the first transition state in the aqueous cleavage of the Ge-O bond of GeCl(OH)2-OGeH3 (a cluster model of GeO2) by water, 3 further explicit waters, in pure water, associative path; at this point: Ge-O forms
functional: B3LYP-D4/C-PCM
length of the Ge–O bond to the leaving group: 1.771 Å
unsigned wavenumber of the imaginary mode: 70 cm^-1
Ge-O distance (forming bond): 2.417 Å
angle between the incoming and leaving groups at the reaction center: 82 °

reaction C2H5* → C2H4* + H* on Si-terminated ZrSi2(021) (axes c < a < b)
functional: harmonic transition-state theory on rev-vdW-DF2
remark: this method missed its lab check on barriers
log10 of the rate constant of the forward reaction in s⁻¹ at 200 °C: -2.4
log10 of the rate constant of the forward reaction in s⁻¹ at 300 °C: 0.2
log10 of the rate constant of the forward reaction in s⁻¹ at 400 °C: 2.1
base-10 logarithm of the per-site reverse rate constant in s⁻¹ at 300 °C and unit coverages: 2.1

clean p(2×2) Ge(100) with tilted (buckled) surface dimers and adsorbed Mo(CO)6, molecularly adsorbed at 0.78 per nm²
functional: r2SCAN+rVV10
remark: at best metastable, as a reacted form is lower in r2SCAN+rVV10
min. nonbonded d(O···Ge), O in adsorbate, Ge in surface: 3.25 Å

Cu_3 on ML 1T-PtSe2, most stable cluster geometry obtained, surface reaction not included
functional: rev-vdW-DF2
remark: the same calculation in r2SCAN+rVV10 missed its lab check; rests on an intact structure that is metastable against reacting with the surface
energy per atom to break the cluster up completely into isolated adatoms on the surface: 0.30 eV
energy to remove one atom from the cluster as an isolated adatom: 0.67 eV
formation energy per atom with respect to bulk metal: 1.48 eV
per-atom atomisation energy of the adsorbed cluster into gas-phase atoms, leaving the clean slab: 2.12 eV

monoclinic hafnium dioxide in P21/c, #14, nitrogen substitutional on oxygen, 4-fold Hf-coordinated O site, mean distance 2.20 Å, total magnetic moment 1 μB for q = 0 and 0 μB for q = -1, metastable configuration for q = 0
functional: r2SCAN + one-dimensional multiphonon theory with HSE06 coupling
remark: one charge is never the lowest (negative U); the host also self-traps holes; from an extrapolated curve; other routes probably dominate; depends on where the coupling is taken; such values missed their lab check badly, and real capture can be far faster
σ_p(T = 300 K) for direct multiphonon capture of a hole at a defect of charge -1: 3.1e-15 cm²

silicon (Si), pair made of a substitutional gold atom and a substitutional nitrogen atom, charge -1, spin 1/2, about Cs symmetry, nucleus: N with 3 Si at 1.84 Å, part of the defect, 3.07 Å from the atom with the most spin
functional: HSE06
¹⁴N Fermi contact hyperfine constant: 0.26 MHz
b(¹⁴N) in A∥ = a + 2b: 0.28 MHz
C_Q(¹⁴N): -3.22 MHz
EFG asymmetry (V_xx − V_yy)/V_zz: 0.01
Voronoi spin population of the atom: 0.006 electrons
site-projected net spin of p character (PAW sphere): 0.003 electrons

O interstitial in low-density amorphous InGaZnO4 (4.75 g/cm³), at a site where it rests at charge 0 as a peroxide ion, with O bonded to Ga at 1.94 Å, Zn at 2.21 Å, and O bonded to Ga at 2.05 Å, In at 2.21 Å
functional: HSE06
remark: a learned potential made the glass; not checked against measurements, and a related check on crystals missed; the RPA puts such levels lower in energy; one site in one model; includes a lasting rearrangement of the glass
(2-/0) transition level below the conduction band: 1.32 eV

tetragonal dihafnium silicide (Hf2Si) in I4/mcm, #140, 0.2 at.% Si-rich
functional: RPBE + transition-state theory with r2SCAN vibrations
remark: the same calculation in r2SCAN missed its lab check on diffusion in compounds; a lower path may exist
activation energy for net-transport (non-tracer) diffusion of Hf along the c axis at 300 °C: 3.88 eV
log10 of the mass-transport (non-tracer) diffusion coefficient of Hf along the c axis in cm²/s at 100 °C: -56.5
log10 of the mass-transport (non-tracer) diffusion coefficient of Hf along the c axis in cm²/s at 300 °C: -38.3
log10 of the mass-transport (non-tracer) diffusion coefficient of Hf along the c axis in cm²/s at 400 °C: -33.2

lone Al ad-atom on Pt(111)
functional: PBEsol
remark: the same calculation in r2SCAN+rVV10 missed its lab check on metal adatoms
adsorption energy relative to the free atom (negative = bound): -5.180 eV

the gas-phase reaction InF3 → InF2 + F
functional: a collision-limit estimate on ωB97M-V//PBE0-D3(BJ)
remark: not checked against measurements
log10 of the upper limit to the high-pressure-limit rate constant (s⁻¹) at 200 °C: -29.6
log10 of the upper limit to the high-pressure-limit rate constant (s⁻¹) at 300 °C: -21.4
log10 of the upper limit to the high-pressure-limit rate constant (s⁻¹) at 400 °C: -15.7

gaseous PtOBr2⁺, doublet, cation of: dibromooxoplatinum
functional: ωB97X-D3(BJ)
vibrational zero-point energy: 0.121 eV

Si–C bond hydrolysis of the low-k SiCOH model cluster Si(OH)F2-CH3 in liquid water, microsolvated by 3 additional waters, in pure water, associative channel
functional: LC-ωPBE-D3(BJ)/SMD//B3LYP-D4
remark: this method missed its lab check
ΔG of the reactant complex vs. separated reactants (25 °C): 16.3 kJ/mol
ΔG_TS1 relative to the sum of the isolated reactants (Si–O bond making, T = 25 °C): 48.9 kJ/mol
free energy of the adduct intermediate relative to the isolated reactants at 25 °C: 42.9 kJ/mol
Gibbs free energy of TS2 (Si–C bond cleavage with 2 H transfers) relative to the separated reactants at 25 °C: 162.3 kJ/mol
Gibbs free energy of the product complex relative to the separated reactants at 25 °C: -68.9 kJ/mol

PSG with a cation fraction P/(P + Si) of 1/9 (model Si32P4O74), reaction P-O + HF → P-F + H-O of one molecule with one P-O bond, attack on P with 4 O ligands, at one bond of length 1.58 Å selected for a low TS, leaving O attached to 1 P and 1 Si at 137° relative to the bond
functional: r2SCAN on r2SCAN+rVV10 geometries
remark: the same calculation in r2SCAN+rVV10 missed its lab check on reaction energies; the glass is a bond-switching model
reaction energy ΔE referenced to the isolated molecule and the bare glass, negative if favorable: -0.56 eV

H2O adsorbed on Ru(0001), with a quarter layer of O in hcp hollows (2×2), coverage 0.99 per nm², intact
functional: rev-vdW-DF2
remark: not checked against measurements
E_ads (negative for stable adsorption): -0.85 eV

aniline adsorbed on W(110), with half a layer of O in threefold hollows (2×1), molecularly adsorbed at 0.88 per nm²
functional: r2SCAN+rVV10
deformation energy of the surface: 0.26 eV
adsorbate preparation energy: 0.07 eV
adsorbate-surface interaction energy relative to the deformed fragments: -1.68 eV
nonlocal dispersion component of E_ads: -0.56 eV

H-terminated Si0.5Ge0.5(100)-(2×1) (one H per dimer atom), reaction Mo(CO)6 → Mo(CO)5* + CO, 1.22 nm² supercell, gas pressure 10 Pa
functional: transition-state theory on optB88-vdW//r2SCAN+rVV10
remark: r2SCAN+rVV10 missed its lab check on sticking probabilities; one random arrangement of the alloy
base-10 logarithm of the per-site net rate in s⁻¹ at 150 °C, assuming no competing reactions: -9.1
base-10 logarithm of the per-site net rate in s⁻¹ at 250 °C, assuming no competing reactions: -7.2
base-10 logarithm of the per-site net rate in s⁻¹ at 350 °C, assuming no competing reactions: -5.9
base-10 logarithm of the per-site net rate in s⁻¹ at 450 °C, assuming no competing reactions: -4.9

reaction Mo(CH2CHCH2)(Cp)* → Mo(Cp)* + CH2CHCH2* on Mo(111)
functional: harmonic transition-state theory on RPBE//rev-vdW-DF2
remark: the barrier may be too low, as DFT didn't follow the whole path
log10 of the rate constant of the forward reaction in s⁻¹ at 200 °C: 8.5
log10 of the rate constant of the forward reaction in s⁻¹ at 300 °C: 9.2
log10 of the rate constant of the forward reaction in s⁻¹ at 400 °C: 9.8
base-10 logarithm of the per-site reverse rate constant in s⁻¹ at 300 °C and unit coverages: 0.3

*AlH(CH3)2 + *CoCl2 → *AlH(CH3)2Cl + *CoCl on the mixed Al/Co-terminated CoAl(110) surface
functional: rev-vdW-DF2
remark: this method puts whole depositions too far uphill; the program warned about an electronic state
energy of reaction with all species adsorbed separately: 0.01 eV

β-silicon nitride, pair made of hydrogen in an interstitial position and oxygen in an interstitial position, charge state +1, C1 symmetry
functional: r2SCAN
H...N separation between the hydrogen of the defect and the closest acceptor it points towards: 2.044 Å
length of the defect's O-H bond: 0.980 Å
total spin moment m_spin: 0 μ_B

IrIn2 in Fddd, r2SCAN structure, axes a < b < c
functional: HSE06 + Boltzmann transport with a constant relaxation time
remark: the same calculation in r2SCAN missed its lab check on Hall coefficients for a constant mean free path
ordinary Hall coefficient for B ∥ a and ω_cτ ≪ 1 at 295 K (R_H < 0 for electrons): -1.44 ×10⁻¹⁰ m³/C
ordinary low-field Hall coefficient R_H for B ∥ b at 295 K (negative for electrons): 3.17 ×10⁻¹⁰ m³/C
low-field ordinary R_H (295 K, H ∥ c): 1.73 ×10⁻¹⁰ m³/C
ordinary R_H at 295 K (low-field limit, directional average, negative if electron-like): 1.15 ×10⁻¹⁰ m³/C

gas-phase electron-impact dissociative ionization e + P(NCO)3 → P(NCO)2⁺ + NCO + 2e
functional: r2SCAN-D4//ωB97X-D3(BJ)
remark: not checked against measurements
0 K thermochemical limit for the reaction: 11.35 eV

the gas-phase reaction Si(CH3)3(OCH3) + B(OH)(OSiH3)2 → Si(CH3)3(OB(OSiH3)2) + CH3OH, second reactant: a molecular model of boron's hydroxyl; surface modeled: silica
functional: transition-state theory with Eckart tunneling on PW6B95-D3(BJ)//ωB97X-D3(BJ)
remark: not checked against measurements
common logarithm of the high-pressure limiting rate coefficient in cm³ molecule⁻¹ s⁻¹ at 100 °C: -31.8
common logarithm of the high-pressure limiting rate coefficient in cm³ molecule⁻¹ s⁻¹ at 200 °C: -28.6
common logarithm of the high-pressure limiting rate coefficient in cm³ molecule⁻¹ s⁻¹ at 300 °C: -26.5
common logarithm of the high-pressure limiting rate coefficient in cm³ molecule⁻¹ s⁻¹ at 400 °C: -25.0

gaseous Mg(O2CH)2⁻, doublet, anion of: bis(formato)magnesium
functional: ωB97X-D3(BJ)
remark: the ion is at best metastable
shortest Mg–O bond length (central atom to ligand): 2.114 Å
max. central atom-ligand distance d(Mg-O): 2.187 Å
smallest O–Mg–O valence angle: 62 °
maximum bond angle θ(O-Mg-O): 143 °

gas-phase dissociation SiPhF2⁻ → SiPhF⁻ + F
functional: ωB97M-V//ωB97X-D3(BJ)
remark: not checked against measurements
fragmentation energy at 0 K: 6.14 eV

amorphous Al2O3 with 7.2 F per nm², F atom (bonded to Al of the surface) of intact adsorbed ClF3, coverage 0.90 per nm²
functional: HSE06 ΔSCF on r2SCAN+rVV10 geometries
remark: not checked against measurements; one small patch, and a learned potential made the glass; the surface is metastable, as it has a lower form; partly dissociated, with a bond stretched by over 18%; a bond of the surface opens
F 1s XPS chemical shift with respect to the F atom of gas-phase ClF3 that is bound to Cl and lies 1.71 Å from its non-hydrogen neighbour: -0.36 eV

short-circuited Mo(110)/Hf0.5Zr0.5O2(001)/Mo(110) capacitor with a polar Pca2_1 film, 8 cation monolayers, ordered alloy, bcc Mo epitaxially strained to the film, abrupt interfaces, single domain, cubic fluorite reference for P, H added at the top interface (added atoms per outermost cation = 1/2)
functional: r2SCAN+rVV10
remark: not checked against measurements; such voltages were far off in lab checks, mostly with the wrong sign
built-in potential at zero displacement field (top minus bottom electron barrier): 0.13 V

a vacancy of B beside an adatom of H in free-standing monolayer h-BN
functional: HSE06
remark: may be a broken-symmetry spin state; such sites, shapes and spins missed their lab check
total spin magnetisation (q = 0): 0.0 μ_B

antipolar orthorhombic (Pbca) Hf0.5Zr0.5O2 with Ge on 6.25% of the cation sites, clamped to the polar phase's (111) plane at 0% biaxial strain, in its own lowest orientation, one quasi-random Hf15Zr15Ge2O64 cell
functional: r2SCAN
remark: not checked against measurements
shortest axis of the pseudocubic unit cell: 5.021 Å
median of the three pseudocubic lattice parameters: 5.076 Å
longest edge of the pseudocubic cell: 5.253 Å

amorphous In-Ga oxide (In:Ga = 1:5), O atom (bonded to 1 In and 2 Ga; 3.27 Å from the defect) at an O vacancy holding one H (charge -1; as H on metal; the missing O was bonded to 3 Ga; nearest metals Ga at 1.6 Å, In at 1.8 Å, Ga at 2.1 Å, Ga at 3.1 Å and Ga at 3.4 Å)
functional: r2SCAN
remark: not checked against measurements; a learned potential made the glass; metals trap two of the electrons, and in HSE06 such forms are almost never as stable as charge +1; without the cell's charged background, about 0.2 eV higher per unit of positive charge; with the core hole its sign may differ
initial-state O 1s binding energy relative to the average for oxygen in the defect-free film: -0.22 eV
defect-induced initial-state shift in the O 1s binding energy of the same atom: -0.39 eV

surface-bound TiI3 on silicon-terminated C54-TiSi2(111)
functional: optB88-vdW//rev-vdW-DF2
remark: the same calculation in rev-vdW-DF2 missed its lab check
adsorption energy (negative values indicate binding): -2.77 eV
E_f [reference phases: Ti(s), HI(g), H2(g)]: -5.40 eV

dipolar dissociation (DD) channel e⁻ + CHFI2 → F⁻ + [CHI2]⁺ + e⁻ (gas phase)
functional: PBE0-D3(BJ)//ωB97X-D3(BJ)
remark: not checked against measurements
0 K thermochemical limit for the reaction: 8.92 eV

amorphous Ga2O3, Ga atom (bonded to 4 O; 3.01 Å from the defect) at interstitial H (charge +1; as a hydroxyl; nearest metals Ga at 2.5 Å, Ga at 2.6 Å, Ga at 2.9 Å, Ga at 3.0 Å and Ga at 3.3 Å)
functional: r2SCAN
remark: such values missed their lab check; a learned potential made the glass
⁷¹Ga quadrupole coupling constant (C_Q): 10.8 MHz
electric-field-gradient (EFG) asymmetry η: 0.61